Calculated properties

optB88-vdW gives Pd2In3 (P-3m1) a DOS near EF (about ±0.2 eV) of 0.328 states/eV per atom.
LDA (VWN) predicts that HfSi₂ (hafnium disilicide) (P6₂22) (fixed VSi₂ cell) has a DOS near EF (about ±0.2 eV) of 0.351 states/eV per atom.
DFT (LDA) predicts that Ti3S5Se (R3) has a DOS near EF (about ±0.2 eV) of 0.252 states/eV per atom.
SCAN gives Hf2SiPTe2 (P-4m2) a DOS near EF (about ±0.2 eV) of 0.216 states/eV per atom.
DFT-r2SCAN gives CaScCu2Si2 (P-3m1) a DOS near EF (about ±0.2 eV) of 0.412 states/eV per atom, a direction-averaged Drude plasma frequency of 3.662 eV, an ωp (basal plane) of 3.895 eV, an unscreened plasma frequency along c of 3.146 eV, a direction-averaged ρλ of 17.95 10⁻¹⁶ Ω m² and a (ρλ)_ab of 17.07 10⁻¹⁶ Ω m².
DFT-PBEsol predicts that SrPtZn (P4/nmm) has a DOS near EF (about ±0.2 eV) of 0.346 states/eV per atom, a direction-averaged Drude plasma frequency of 3.292 eV, an ωp (basal plane) of 3.789 eV, an unscreened plasma frequency along c of 1.950 eV, a direction-averaged ρλ of 29.41 10⁻¹⁶ Ω m² and a (ρλ)_ab of 22.95 10⁻¹⁶ Ω m².
DFT-HSE06 predicts that PdAuZn (Cm) has a DOS near EF (about ±0.2 eV) of 0.187 states/eV per atom, a Hill shear modulus of 45.26 GPa, an aggregate Young's modulus Y (VRH) of 122.9 GPa, a Poisson's ratio (Hill) of 0.357, a longitudinal sound velocity vl (polycrystalline) of 3.931 km/s and a transverse acoustic velocity vT in polycrystalline form of 1.852 km/s.
DFT-r2SCAN gives L12 TiPd₃ (uniaxial [111] strain of -1.5%) (remark: doubtful: the average over energy may be far from the value at the Fermi level itself, and can even change the other way) a DOS near EF (about ±0.2 eV) of 0.502 states/eV per atom and a Fermi-surface average of vF of 2.290 10⁵ m/s.
mBEEF gives Al₂CTe (P-4m2) a DOS near EF (about ±0.2 eV) of 0.158 states/eV per atom and a Fermi-surface average of vF of 3.442 10⁵ m/s.
DFT-HSE06 gives AgYScAl (F-43m) (fixed MgYScAl cell) a DOS near EF (about ±0.2 eV) of 0.489 states/eV per atom and a Fermi-surface average of vF of 4.269 10⁵ m/s.
DFT (LDA) predicts that ZrTiB4 (P6/mmm) has a DOS near EF (about ±0.2 eV) of 0.122 states/eV per atom.
DFT-r2SCAN predicts that Mg₂ScPd₂ (C2/m) has a DOS near EF (about ±0.2 eV) of 0.465 states/eV per atom.
DFT (LDA) predicts that Ti3RhPt2 (P4/mmm) has a DOS near EF (about ±0.2 eV) of 1.085 states/eV per atom.
MGGAC gives Sc₃NiCu₂ (P4/mmm) a DOS near EF (about ±0.2 eV) of 0.660 states/eV per atom.
DFT (LDA) predicts that Ta₄W (R-3m) (fixed V₄W cell) has a DOS near EF (about ±0.2 eV) of 0.775 states/eV per atom.
DFT-r2SCAN predicts that AgCu₂AsTe₄ (I-42m) ((001) biaxial strain, ε = +1.6%) has a DOS near EF (about ±0.2 eV) of 0.198 states/eV per atom, an E_strained − E_unstrained of 2.305 meV atom⁻¹ and a mean biaxial stress (tension positive) of 0.840 GPa.
DFT-HSE06 predicts that SrHgCu₂As₂ (P-3m1) has a DOS near EF (about ±0.2 eV) of 0.132 states/eV per atom.
DFT-r2SCAN gives TaNb3 (Cmcm) (on the lattice of TaW3) a DOS near EF (about ±0.2 eV) of 1.227 states/eV per atom.
HSE12 predicts that IrRh2Zn (Cmmm) has a DOS near EF (about ±0.2 eV) of 0.485 states/eV per atom and a Fermi-surface average of vF of 7.089 10⁵ m/s.
DFT-r2SCAN predicts that BaIrAs2 (R-3m) has a DOS near EF (about ±0.2 eV) of 0.455 states/eV per atom, a Fermi-surface average of vF of 4.768 10⁵ m/s, a direction-averaged Drude plasma frequency of 3.834 eV, an ωp (basal plane) of 4.245 eV, an unscreened plasma frequency along c of 2.837 eV and a direction-averaged ρλ of 18.36 10⁻¹⁶ Ω m².
DFT (LDA) predicts that ordered Ge₁.₅Si₁.₅C (Pmm2) (at a pressure of 6 GPa) has a DOS near EF (about ±0.2 eV) of 0.091 states/eV per atom.
DFT-r2SCAN gives Ti₃NbMoSi₃ (P4mm) (fixed Ti₃NbMoAl₃ cell) a DOS near EF (about ±0.2 eV) of 0.432 states/eV per atom, a spin polarization P close to the Fermi level of -0.03 % and a maximum site-projected spin moment of 0.699 μ_B.
DFT-PBEsol gives Sn₃Pb₅ (P-43m) a DOS near EF (about ±0.2 eV) of 0.195 states/eV per atom.
DFT-PBEsol gives NbZrCN (R3m) a DOS near EF (about ±0.2 eV) of 0.333 states/eV per atom and a Fermi-surface average of vF of 6.683 10⁵ m/s.
TM gives PdMnO₂ (R-3m) (fixed PdCoO₂ cell) a DOS near EF (about ±0.2 eV) of 0.395 states/eV per atom, a Fermi-surface average of vF of 3.162 10⁵ m/s, a spin polarization P close to the Fermi level of -64.87 % and a maximum site-projected spin moment of 2.068 μ_B.
r2SCAN+rVV10 gives Mo₃Cr (Immm) a DOS near EF (about ±0.2 eV) of 0.611 states/eV per atom and a Fermi-surface average of vF of 6.370 10⁵ m/s.
DFT-r2SCAN predicts that AuCd (Pnma) has a DOS near EF (about ±0.2 eV) of 0.269 states/eV per atom.
DFT (LDA) predicts that TaPt (Cmcm) has a DOS near EF (about ±0.2 eV) of 0.916 states/eV per atom and a Fermi-surface average of vF of 3.175 10⁵ m/s.
DFT-HSE06 predicts that Sc₃Se₂S (Immm) has a DOS near EF (about ±0.2 eV) of 0.383 states/eV per atom.
DFT-PBEsol gives Al5Ge (Cmmm) a DOS near EF (about ±0.2 eV) of 0.410 states/eV per atom, a direction-averaged Drude plasma frequency of 11.05 eV and a direction-averaged ρλ of 5.702 10⁻¹⁶ Ω m².
DFT-HSE06 predicts that TaW2Ti (Imm2) has a DOS near EF (about ±0.2 eV) of 0.699 states/eV per atom and a Fermi-surface average of vF of 4.995 10⁵ m/s.
DFT-PBEsol gives CaYPt₄In₂ (P-6m2) a DOS near EF (about ±0.2 eV) of 0.407 states/eV per atom, a Hill shear modulus of 40.48 GPa, an aggregate Young's modulus Y (VRH) of 109.3 GPa, an elastic stiffness constant C11 of 186.5 GPa, an elastic stiffness constant C12 of 117.3 GPa and an elastic stiffness constant C13 of 82.73 GPa.